First-principles data

According to PBEsol, InScAl2Sb4 (space group I-4) (lattice fixed to that of InGaAl2Sb4) has a computed band gap of 0.78 eV.
According to PBEsol, BeCaSnSiP<sub>4</sub> (space group No. 82) (remark: without LO-TO splitting) has a top zone-centre optical mode of 478 cm^-1.